Computed values

r²SCAN, static, by perturbation theory predicts that MgMoSeO6 (P21212) has a powder-averaged static d of 4.13 pm/V and a largest static d for like polarisations of 5.65 pm/V.
r²SCAN, static, by perturbation theory gives triclinic MoO22Sn2Sr2V4W (P1, No. 1) a powder-averaged static d of 5.98 pm/V and a largest static d for like polarisations of 9.75 pm/V.
r²SCAN, static, by perturbation theory gives tetragonal GeS4Zn2 (I-42m, No. 121) a powder-averaged static d of 15.12 pm/V and a largest static d for like polarisations of 20.66 pm/V.
r²SCAN, static, by perturbation theory gives trigonal AsF6Hg2 (P321, No. 150) a powder-averaged static d of 4.70 pm/V and a largest static d for like polarisations of 6.81 pm/V.